Computed values

[PET-OMat-S (machine-learned potential)] CaRu2As2 [I4/mmm], (100) surface, 8.3 Å film: surface energy = 1.35 J/m2